First-principles data

MS0 gives CaFe2C2 (space group I4/mmm) (at 2 GPa) an atomic volume of 11.6 Å³/atom.